| Compound | Space group | Theory | Remark | Result |
|---|---|---|---|---|
| hexagonal As1 Li1 Sr1 | P-6m2, hexagonal | DFT (LDA) | doubtful | orientationally averaged effective hole mass (harmonic average) 0.497 m_0 |
| cubic F6 Ti1 Zn1 | Fm-3m, cubic | MS-PBEl | doubtful | orientationally averaged effective hole mass (harmonic average) 1.238 m_0 |
| trigonal Li2 S3 Se1 Ta2 | P3m1, trigonal | optB88-vdW | - | orientationally averaged effective hole mass (harmonic average) 0.625 m_0 |
| monoclinic Ca6 S2 Se3 Te1 | C2/m, monoclinic | mBJ | - | orientationally averaged effective hole mass (harmonic average) 0.560 m_0 |
| orthorhombic Ca4 F4 Se1 Te1 | Cmmm, orthorhombic | DFT-PBEsol | doubtful: it relaxed to a cell whose proportions differ from the given one's by over 8% | orientationally averaged effective hole mass (harmonic average) 0.583 m_0; polycrystalline shear modulus in the Voigt-Reuss-Hill approximation 29.27 GPa; Hill-averaged Young's modulus 75.79 GPa; frequency of the highest optical mode at Γ in the computed cell 370.5 cm^-1; energy of mixing ΔE<sub>mix</sub> (reference states: Ca<sub>2</sub>TeF<sub>2</sub> and Ca<sub>2</sub>SeF<sub>2</sub>, both in space group I4/mmm) 8.547 meV/atom; Poisson's ratio ν<sub>H</sub> in the Hill approximation 0.295 |
| Sr2ThLi2Te5 | C2/m | DFT-r2SCAN | - | orientationally averaged effective hole mass (harmonic average) 0.494 m_0 |
| orthorhombic Ba2 Mg1 S4 Sr1 | Cmmm, orthorhombic | DFT-PBEsol | doubtful | orientationally averaged effective hole mass (harmonic average) 0.609 m_0 |
| chalcopyrite LiInS<sub>2</sub> | - | TASK | - | orientationally averaged effective hole mass (harmonic average) 0.827 m_0 |
| rhombohedral Ba1 Na4 P2 | R-3m, rhombohedral | DFT-r2SCAN | - | orientationally averaged effective hole mass (harmonic average) 0.792 m_0 |
| rhombohedral C6 Mg1 N6 O6 Pb2 | R-3, rhombohedral | DFT-PBEsol | doubtful: the cell isn't fully relaxed | orientationally averaged effective hole mass (harmonic average) 1.965 m_0; polycrystalline shear modulus in the Voigt-Reuss-Hill approximation 31.01 GPa; Hill-averaged Young's modulus 81.02 GPa; elastic tensor component C<sub>11</sub> 191.9 GPa; elastic tensor component C<sub>12</sub> 55.57 GPa |
| tetragonal Br1 Cl4 I1 Rb2 Se1 | I4mm, tetragonal | PBEsol+D3(BJ)-ATM | doubtful | orientationally averaged effective hole mass (harmonic average) 1.003 m_0 |
| Cu2ZnCl4 | P-42m | GFN1-xTB (tight binding) | doubtful | orientationally averaged effective hole mass (harmonic average) 5.536 m_0 |
| monoclinic Al1 Ga1 Te3 | P2<sub>1</sub>/m, monoclinic | DFT (LDA) | - | orientationally averaged effective hole mass (harmonic average) 0.369 m_0 |
| monoclinic Cs1 Hg1 S2 Tl1 | P2/c, monoclinic | DFT-HSE06 | doubtful | orientationally averaged effective hole mass (harmonic average) 0.973 m_0 |
| tetragonal Bi1 Ca2 Li1 O1 | P4/mmm, tetragonal | DFT-PBEsol | doubtful: the gap is so narrow that the bands may be inverted | orientationally averaged effective hole mass (harmonic average) 0.072 m_0 |
| SrCaO4 | C2 | rSCAN | - | orientationally averaged effective hole mass (harmonic average) 1.586 m_0 |